formula & space group & system & theory & remark & result \\
\hline
B2 CoAl & No. 221 & Ni substitutional on Co, 12.5% Ni & PW91 & doubtful & density of states N(E) averaged over approximately E$_{F}$ ± 0.4 eV 0.492 states/eV per atom \\
CrB-type ZrSi & - & (1 1 0) surface plane, 10.5 Å film & PBEsol & - & average nearest-neighbor distance 2.556 Å; film thickness (nucleus to nucleus) 8.972 Å; smallest interatomic separation 2.423 Å \\
MgZr & No. 166 & (11-20) surface plane, 10.6 Å film & optB88-vdW & doubtful: it includes the strain energy of another functional's geometry & γ$_{surf}$ 1.4 J/m² \\
CdS & - & slab cut parallel to the (110) plane, about 10 Å thick & PBEsol & - & a-axis length 4.124 Å; unit cell dimension b 5.833 Å; average nearest-neighbor distance 2.484 Å; vertical height h between the lowest and highest atoms 8.567 Å \\
ordered Si$_{0.5}$Ge$_{0.5}$O$_{2}$ & No. 20 & - & MACE-MPA-0 (machine-learned potential) & - & mixing energy relative to SiO$_{2}$ and GeO$_{2}$ in the P41212 structure 11.89 meV/atom \\
Sn$_{2}$CGe & No. 31 & B substitutional on C, 1 in 8 & r2SCAN & - & density of states N(E) averaged over approximately E$_{F}$ ± 0.4 eV 0.069 states/eV per atom \\
HfWC & P3m1 & N substituting for C, 1 in 9 & r2SCAN & - & a-axis length 3.113 Å; unit-cell parameter c 4.979 Å; average of the 6 shortest interatomic distances from the doping site 2.199 Å; lattice volume change on a per-atom basis -0.359 % \\
α-TiCl$_{3}$ & No. 148 & atomically thin sheet, 2 layers & PBE & - & density of states N(E) averaged over approximately E$_{F}$ ± 0.2 eV 0.677 states/eV per atom; spin polarisation near the Fermi level 100 %; max. atomic spin moment m$_{s}$ 0.923 Bohr magnetons \\